Calculated properties

* Σ39 (752)[-111] symmetric tilt grain boundary in fcc Rh: r²SCAN (remark: not checked against measurements) W_sep (work of separation) 3.81 J m⁻²